Simulation summary

Formula	Case	Theory	Remark	Result
2×1-reconstructed Si(001), otherwise H-terminated	reaction SiCl4(g) → SiCl3* + Cl* (dissociative adsorption) at neighbouring atoms of two dimers in one row (bare Ge and bare Ge), periodic surface cell, 2.36 nm²	rev-vdW-DF2//r2SCAN+rVV10	r2SCAN+rVV10 missed its lab check on barriers; a barrierless path may exist	surface reaction barrier from the adsorbed reactant, E_act 0.22 eV; apparent barrier referenced to separated reactants -0.15 eV; ΔE‡_rev 1.78 eV; overall activation energy, largest rise from any state to a later one 0.22 eV
F-covered amorphous Al2O3 (7.2 F atoms/nm²)	ligand transfer F* + Si(CH3)4 → CH3* + SiF(CH3)3, which hands CH3 to a top Al atom (originally bonded to 2 O and 2 F), 1.11 nm^2 surface supercell	ωB97M-V//r2SCAN+rVV10	r2SCAN+rVV10 missed its lab check on barriers; a higher saddle may lie on the way; one patch of a glass that a learned potential made; the surface is metastable, as it has a lower form	forward activation barrier starting from the adsorbed reactant 1.44 eV; energy of the TS referenced to the separated reactants 0.89 eV; backward barrier from the adsorbed product state 1.03 eV; highest overall barrier between any state and a later state, with the desorption step counted 1.44 eV
otherwise hydrogen-terminated Si(001) 2x1 surface with rebonded SB-type steps	reaction AsH3(g) → AsH2* + H* (dissociative adsorption) at the two atoms of the upper terrace's last dimer (bare Si and bare Si), periodic surface cell, 4.73 nm²	rev-vdW-DF2//r2SCAN+rVV10	r2SCAN+rVV10 missed its lab check on barriers	surface reaction barrier from the adsorbed reactant, E_act 0.43 eV; apparent barrier referenced to separated reactants -0.14 eV; ΔE‡_rev 2.15 eV
a-SiO2 with 4.1 OH/nm²	reaction O-H* + O-GaEt2* → (O)2GaEt* + C2H6 (later ligand exchange; following O-H* + GaEt3 → O-GaEt2* + C2H6; the grafted Ga is bonded to one O and one OH of the surface), periodic surface cell, 1.45 nm²	r2SCAN+rVV10	this method missed its lab check on barriers; one patch of a glass that a learned potential made	energy barrier 1.03 eV; backward barrier from the adsorbed products 1.61 eV
AlN(10-10) with each topmost Al capped by one NH2 and each topmost N by one H	etch step *Al + *NH2 + HF(g) + HF(g) → *Al-F + HF(g) + NH3(g) (HF turning NH2 into NH3, with a second HF as the proton's relay), supercell cross-section 0.93 nm²	rev-vdW-DF2//r2SCAN+rVV10	not checked against measurements; a higher saddle may lie on the way; the saddle covers only a later part of the step	E_a from the start of the path 0.54 eV; ΔE‡ measured from the separated reactants -1.33 eV; maximum energy increase from any state to any later state along the reaction path, counting desorption 0.54 eV
NH2/NH-terminated β-Si3N4(0001) (6.0 NH2/nm², 6.0 NH/nm²)	etch step (*N)2(*NH)SiCl + H2O(g) → (*N)2SiCl(OH)···*NH2 (H2O adding across the Si-N back bond (to *NH)), supercell cross-section 1.50 nm²	HSE06-D3(BJ)//r2SCAN+rVV10 with a ωB97M-V cluster correction	r2SCAN+rVV10 missed its lab check on barriers	E(TS) − E(adsorbed reactants) 1.94 eV; ΔE‡ measured from the separated reactants 1.54 eV
clean (110) surface of GaAs	reaction Hf(NMe2)4 → Hf(NMe2)3* + NMe2* (dissociative adsorption), periodic surface cell, 1.35 nm²	RPBE//r2SCAN+rVV10	r2SCAN+rVV10 missed its lab check on barriers; the saddle may be that of another motion	surface reaction barrier from the adsorbed reactant, E_act 0.18 eV; apparent barrier referenced to separated reactants 1.05 eV; ΔE‡_rev 0.11 eV; overall activation energy, largest rise from any state to a later one 1.05 eV
amorphous TiO2 with 4.1 OH per nm², carrying the product of O-H* + Ru(tmm)(CO)3 → O-Ru(CO)3(tmm·H)*	reaction Ru(CO)3(tmm·H)* + H2 → RuH(CO)3* + tmm·H2, 1.46 nm² cell	HSE06-D3(BJ)//r2SCAN+rVV10	not checked against measurements; one patch of a glass that a learned potential made	E_TS − E_IS, with the adsorbed state as initial state (IS) 1.30 eV; transition-state energy referenced to the reactants at infinite separation 1.20 eV; final-state energy with products adsorbed, relative to reactants at infinite separation -0.86 eV; overall reaction energy, separated reactants to separated products 0.69 eV; overall reaction energy, separated reactants to separated products (annealed surface) 0.28 eV; by-product desorption energy 1.56 eV
clean (100) surface of TiN	reaction Ta(NMe2)5 → Ta(NMe2)4* + NMe2* (Ta(NMe2)5 = pentakis(dimethylamido)tantalum), simulation cell cross-section 1.16 nm²	optB88-vdW//r2SCAN+rVV10	r2SCAN+rVV10 missed its lab check on barriers; crowded by its periodic images	E_TS − E_IS, with the adsorbed state as initial state (IS) 1.14 eV; transition-state energy referenced to the reactants at infinite separation -0.65 eV
H-covered 4H-SiC(11-20)	reaction SiH3(g) + H* → SiH4(g) (abstraction by a radical) at a surface Si atom, periodic surface cell, 1.07 nm²	r2SCAN+rVV10	this method missed its lab check on barriers; a barrierless path may exist	surface reaction barrier from the adsorbed reactant, E_act 0.19 eV; apparent barrier referenced to separated reactants -0.01 eV; backward barrier from the adsorbed products 0.26 eV; energetic span δE, max(E_j − E_i) with state j after state i, desorption included 0.19 eV
bare Rh(111) facet	reaction C5H5* → C5H4* + H* (ligand's decomposition on a metal; following CpH → C5H5* + H), periodic surface cell, 0.99 nm²	r2SCAN+rVV10	r2SCAN+rVV10's magnetism here may be an artefact	energy barrier 1.16 eV; ΔE‡_rev 0.50 eV
bare Mo(110) facet	reaction N2H4 → NHNH2* + H* (dissociative adsorption), periodic surface cell, 1.12 nm²	r2SCAN+rVV10	this method missed its lab check on barriers	surface reaction barrier from the adsorbed reactant, E_act 0.60 eV; apparent barrier referenced to separated reactants -1.29 eV; ΔE‡_rev 1.92 eV
F-terminated wurtzite ZnO(10-10) with 11.9 F/nm²	ligand transfer F* + SiHCl(CH3)2 → H* + SiFCl(CH3)2, which hands H to a top Zn atom (originally bonded to 4 F and 1 O), 1.34 nm^2 surface supercell	ωB97M-V//r2SCAN+rVV10	r2SCAN+rVV10 missed its lab check on barriers; other bonds change too; the surface is metastable, as it has a lower form	forward activation barrier starting from the adsorbed reactant 0.64 eV; energy of the TS referenced to the separated reactants 0.05 eV; backward barrier from the adsorbed product state 0.93 eV; highest overall barrier between any state and a later state, with the desorption step counted 0.83 eV
Ge(110), with one H on each top Ge atom	etch step (*Ge)(*GeH)2GeH + HCl(g) → (*Ge)(*GeH)2GeCl + H2(g) (HCl replacing H), 1.36 nm² cell	HSE06-D3(BJ)//r2SCAN+rVV10 with a CCSD(T) cluster correction	r2SCAN+rVV10 missed its lab check on barriers	E(TS) − E(adsorbed reactants) 1.66 eV; ΔE‡ measured from the separated reactants 1.52 eV
W (110), bare	reaction MoCl5 → MoCl4* + Cl* at a full inhibitor layer of methanethiol (bound by MeSH → CH3S* + ½ H2; 8.1 per nm²), less one molecule per cell,, simulation cell cross-section 1.48 nm²	r2SCAN+rVV10	not checked against measurements; the adsorbed precursor is ionized, so this holds only at about one per cell; the reference layer relaxed to a lower form	E_TS − E_IS, with the adsorbed state as initial state (IS) 1.18 eV
fully strained Si0.25Ge0.75(001)-(2×1) on the Si lattice, H-covered, in-plane strain −3.0%	reaction H* + H* → H2(g) (recombinative desorption) at the two atoms of one dimer (Si-H and Si-H), periodic surface cell, 2.36 nm²	rev-vdW-DF2//r2SCAN+rVV10	r2SCAN+rVV10 missed its lab check on barriers; one random arrangement of the alloy	energy barrier 2.45 eV; backward barrier from the adsorbed products 0.68 eV